Formula & Case & Functional & Remark & Result \\
\hline
amorphous HfO$_2$ surface with an OH density of 6.7 nm⁻² & tetraisopropoxohafnium adsorbed on a full inhibitor layer of bis(dimethylamino)dimethylsilane (bound by SiMe2(NMe2)2 + H* → SiC4H12N* + C2H7N; 1.7 per nm²), A = 1.19 nm² per cell & transition-state theory on optB88-vdW//r2SCAN+rVV10 & not checked against measurements; crowded by its periodic images; one patch of a glass that a learned potential made; with estimated vibrations & molecular desorption activation energy from the local Arrhenius slope at 250 °C 1.29 eV; log10 of the first-order rate constant for molecular desorption in s⁻¹ at 150 °C 4.5; log10 of the first-order rate constant for molecular desorption in s⁻¹ at 250 °C 7.4; log10 of the first-order rate constant for molecular desorption in s⁻¹ at 350 °C 9.4 \\
pristine TiN(100) & tricarbonyl(trimethylenemethane)ruthenium adsorbed on a full inhibitor layer of acetone (bound by acetone → C3H5O* + ½ H2; 3.4 per nm²), A = 1.78 nm² per cell & r2SCAN+rVV10 & its electronic state is in doubt & shortest distance from the molecule's O to the surface's Ti 2.30 Å; height of the precursor Ru atom above the topmost heavy atom of the undisturbed layer 1.7 Å; total Bader charge of the adsorbed molecule -0.04 e \\
(101) face of α-cristobalite (SiO$_2$) bearing 4.9 NH$_2$ groups per square nanometer & reaction N-H* + Hf(MeCp)2Me(OMe) → N-Hf(MeCp)2Me* + MeOH (Hf(MeCp)2Me(OMe) = methoxo(methyl)bis(methylcyclopentadienyl)hafnium), A = 1.63 nm² per cell & ωB97M-V//r2SCAN+rVV10 & not checked against measurements; the slab has a lower form; the surface is metastable, as it has a lower form & ΔE$_{rxn}$ (separated reactants → separated products) 0.10 eV \\
clean molybdenum (110) surface & reaction MoO2Cl2 → MoO2Cl2* (between the inhibitors) at a full inhibitor layer of hexanethiol (bound by HexSH → C6H13S* + ½ H2; 5.9 per nm²), less one molecule per cell,, A = 1.54 nm² per cell & optB88-vdW//r2SCAN+rVV10 & not checked against measurements; the inhibitors move aside, over an unknown barrier; the reference layer relaxed to a lower form; the top may be a constrained point on the way into the layer & ΔE$_{TS}$ (vs. separated reactants) -0.26 eV \\
clean tungsten (110) surface & H2 adsorbed on a full inhibitor layer of 2,2,6,6-tetramethyl-3,5-heptanedione (enol) (bound by Hthd → C11H19O2* + ½ H2; 1.3 per nm²), A = 1.48 nm² per cell & r2SCAN+rVV10 & this method missed its lab check on layers' densities and losses & energy change on adsorption of the intact molecule (negative if bound) -0.09 eV \\
amorphous Si$_3$N$_4$ with 4.3×10¹⁴ cm⁻² NH$_2$ and 4.3×10¹⁴ cm⁻² NH & HfCl4 adsorbed on a full inhibitor layer of (3-aminopropyl)triethoxysilane (bound by APTES → SiC9H22NO3* + H*; 1.7 per nm²), less one molecule per cell,, A = 1.16 nm² per cell & r2SCAN+rVV10 & not checked against measurements; one patch of a glass that a learned potential made; the slab has a lower form & energy change on adsorption of the intact molecule (negative if bound) -2.36 eV \\
clean ruthenium (0001) surface & reaction [C2H3O2]* + Ru(acac)2(CO)2 → [C2H3O2]Ru(acac)2(CO)* + CO (Ru(acac)2(CO)2 = bis(acetylacetonato)dicarbonylruthenium) at a full inhibitor layer of acetic acid (bound by AcOH → C2H3O2* + ½ H2; 7.6 per nm²), less one molecule per cell,, 1.57 nm² surface unit cell, gas-phase pressure of 10 Pa & transition-state theory on optB88-vdW//r2SCAN+rVV10 & not checked against measurements; an unconfirmed saddle; the top may be a constrained point on the way into the layer; with estimated vibrations & E$_a$(from adsorbed state, 250 °C) in the Arrhenius rate law 2.74 eV; decadic logarithm of the rate coefficient in s⁻¹ for reaction out of the adsorbed state at 250 °C -15.0; log10(k_−1/s⁻¹) for the reverse step at 250 °C 3.0; log10 of the reactive uptake coefficient at 250 °C -24.2 \\
clean copper (110) surface & MoCl5 adsorbed on a full inhibitor layer of aniline (bound by aniline → C6H6N* + ½ H2; 3.7 per nm²), A = 1.08 nm² per cell & r2SCAN+rVV10 & it binds more strongly between the inhibitors; the adsorbed precursor is ionized, so this holds only at about one per cell & minimum interatomic distance between Cl of the adsorbed molecule and H of the inhibitor layer 2.45 Å; height of the precursor Mo atom above the topmost heavy atom of the undisturbed layer 1.0 Å; total Bader charge of the adsorbed molecule -0.69 e \\
Cu2O(100) with 5.6 bridging OH per nm² (a model of copper's native oxide), carrying the product of O-H* + CoCp2 → O-Co(C5H5)* + CpH & reaction Co(C5H5)* + H2 → CoH(C5H5)* + H* (with that H on an atom that held the fragment), A = 1.43 nm² per cell & r2SCAN+rVV10 & the precursor's own reaction is doubtful & partial charge of the reacting O atom at the transition state from Bader analysis -1.16 e; partial charge of the reacting Co atom at the transition state from Bader analysis 0.81 e \\
Si$_{0.5}$Ge$_{0.5}$(100) with Si-OH and Ge-H on every dimer, zigzagging between the two sides of the row & reaction Ge-H* + MoOCl4 → Ge-Cl* + MoHOCl3, A = 1.22 nm² per cell & r2SCAN+rVV10 & one random arrangement of the alloy & Ge–Cl separation at the saddle point for the bond that forms 2.56 Å; Mo–H separation at the saddle point for the bond that forms 1.86 Å; Ge–H separation at the saddle point for the bond that breaks 1.70 Å; lower bound on ν$_{imag}$ of the transition state 46 cm-1 \\
Si(110), with one H on each top Si atom & reaction Si-H* + MoOCl4 → Si-(MoOCl4·H)*, 1.25 nm² cell, gas at 10 Pa & transition-state theory on HSE06-D3(BJ)//r2SCAN+rVV10 & r2SCAN+rVV10 missed its lab check on sticking probabilities; an electron probably moves on adsorption; its electronic state is in doubt; the path was followed in a higher electronic state; the product can fall back, so it assumes a further step that takes 1 s; with estimated vibrations & log10(r$_{net}$ / s⁻¹) per site at 150 °C, competing reactions neglected -4.9; log10(r$_{net}$ / s⁻¹) per site at 250 °C, competing reactions neglected -6.0; log10(r$_{net}$ / s⁻¹) per site at 350 °C, competing reactions neglected -6.8; log10(r$_{net}$ / s⁻¹) per site at 450 °C, competing reactions neglected -7.3 \\